First-principles data

## Fr2RbBiH5F (I4mm)
HSE12 results
remark: doubtful: the cell and its end members may not have kept one structure
energy of mixing from Fr2RbBiF6 and Fr2RbBiH6 in the Fm-3m structure: -16.83 meV/atom